Q: What does HSE06 give for Cs<sub>3</sub>AgMg<sub>2</sub>Br<sub>8</sub> (P-3m1)?
A: The calculated min. direct gap is 4.49 eV and the calculated electronic band gap E<sub>g</sub> with SOC included is 4.34 eV.

Task: estimate the HSE06 result for Na<sub>2</sub>AgPaS<sub>4</sub> (P2/m).
Answer: calculated min. direct gap 1.75 eV, calculated electronic band gap E<sub>g</sub> with SOC included 1.60 eV and calculated minimum vertical band gap in the presence of SOC 1.60 eV

Q: What does r2SCAN+rVV10 give for SrLu<sub>2</sub>Se<sub>4</sub> (Pnma)?
A: The calculated min. direct gap is 1.72 eV.

Task: estimate the HSE06 result for AgBi2IrO6 (R3).
Answer: calculated min. direct gap 0.11 eV, calculated electronic band gap E<sub>g</sub> with SOC included 0.20 eV and calculated minimum vertical band gap in the presence of SOC 0.20 eV